{"compound": "negatively charged NV center in cubic SiC with a side Sn atom, a back Ge atom and strain components of +2%, +2% and 0%", "method": "r2SCAN hyperfine tensor", "b(¹³C) at C1 [MHz]": 21.1}